DFT results

| crystal | symmetry | case | method | remark | result |
|---|---|---|---|---|---|
| Au<sub>4</sub>BaIn<sub>6</sub> | P-6m2, hexagonal | - | vdW-DF2 | doubtful | density of states within about 0.4 eV of the Fermi level 0.389 states/eV per atom |
| AlGa<sub>2</sub>Sb<sub>3</sub> | Cm, monoclinic | neutral Sb-site vacancy (next to 1 Al and 3 Ga), 36-atom host supercell | DFT-r2SCAN | - | theoretical gap between filled and empty levels 0.000 eV |
| tetragonal double perovskite O<sub>6</sub>Sr<sub>2</sub>WZn | - | - | HSE12s | - | theoretical band gap 4.99 eV |
| AgAlLaY | F-43m, cubic | (110) surface, 5.2 Å thick film | DFT-HSE06 | doubtful | density of states within about 0.2 eV of the Fermi level 0.722 states/eV per atom |
| Au<sub>6</sub>BaGe | R-3m, rhombohedral | (10-10) surface, 9.8 Å thick film | DFT-r2SCAN | - | mean distance to the nearest neighbour 2.674 Å; distance between the film's outermost nuclei 8.396 Å; shortest distance between two atoms 2.480 Å |
| orthorhombic SnTi<sub>3</sub> | - | (010) surface, 10.4 Å thick film | MACE-MPA-0 (machine-learned potential) | - | surface energy 1.42 J/m² |
| IrLa<sub>3</sub>Ni<sub>2</sub>Sn<sub>3</sub> | P-62m, hexagonal | (10-10) surface, 19.2 Å thick film | DFT-r2SCAN | - | density of states within about 0.2 eV of the Fermi level 0.435 states/eV per atom |
| Mg<sub>3</sub>Se<sub>2</sub>Te | Cc, monoclinic | (010) surface, 19.4 Å thick film | HISS | doubtful: it includes the strain energy of another functional's geometry | surface energy 0.44 J/m² |
| AgFe<sub>2</sub>S<sub>3</sub> | P2<sub>1</sub>/c, monoclinic | - | PBEsol+DMFT | - | theoretical band gap 0.00 eV |
| CuIr<sub>7</sub> | Fm-3m, cubic | substitutional Li on the Cu site, substitution level 1/4 | TM | doubtful: it includes the strain energy of another functional's geometry | substitution energy -0.94 eV |
| CoIr<sub>2</sub>Ru | I4/mmm, tetragonal | - | vdW-DF2 | doubtful: the cells may be in different spin or electronic states, so their differences needn't come from the stated change | net moment 0.00 μB per atom |
| InRh<sub>2</sub>U<sub>2</sub> | P4/mbm, tetragonal | (100) surface, 3.8 Å thick film | BEEF-vdW | - | work function 3.59 eV |